rhombohedral Ni3Ge2 [R-3m]; vdW-DF-cx (remark: doubtful: it includes the strain energy of another functional's geometry); formation energy -0.33 eV per atom
Nb2Ni3 [C2/m]; r2SCAN+rVV10; volume 13.3 Å³ per atom